Q: What does DFT-PBE give for Pb3C2Ge in P3m1?
A: The D(E) averaged from about 0.4 eV below to about 0.4 eV above EF is 0.257 states/eV per atom.

Task: estimate the DFT-r2SCAN result for a neutral Ge vacancy (v(Ge)) (site 2 of 2) in 4H-Ge in P6_3/mmc (32-atom host supercell).
Answer: average outward relaxation of the first-neighbor shell around the defect -0.157 Å and max. displacement of host atoms 0.352 Å